First-principles data

Compound & Case & Functional & Remark & Electron affinity (polarization's negative face) [eV] \\
\hline
unsupported 8-cation-layer (011) slab cleaved from ferroelectric o-ZrO2 (Pca21) & P along [001], double-sided H2O adsorption (4 per face) with 1 H⁺ removed at P+ and re-adsorbed at P−, all per 38 Å² cell & one-shot HSE06 on r2SCAN+rVV10 orbitals and geometries & not checked against measurements; some molecules are loosely bound and turn easily; sensitive to the arrangement of H; the k-mesh can miss a band edge & 0.81 \\